Calculated properties

formula  case  functional  remark  result
low-cristobalite SiO₂(101) carrying 4.9 single silanol (≡Si–OH) sites per nm²  etch step (*O)3SiF + H2(g) → (*O)2SiHF + *OH (H2 breaking the Si-O back bond), simulation box with 1.63 nm² in-plane area  HSE06-D3(BJ)//r²SCAN+rVV10 with a ωB97M-V cluster correction  not checked against measurements  pre-reaction adsorption energy (negative = favorable) -0.08 eV; energy of reaction (infinitely separated reactants to product) 1.41 eV
Br/Si(111)  reaction H(g) + Br* → HBr(g) (abstraction by a radical) at a surface Si atom, slab model with a 1.15 nm² lateral cell  rev-vdW-DF2//r²SCAN+rVV10  not checked against measurements  adsorption energy prior to reaction, negative for binding -0.67 eV; energy of reaction between isolated reactants and isolated products -0.56 eV; reaction energy ΔE, separated reactants → adsorbed products (before desorption) -0.86 eV; E_des (product) 0.30 eV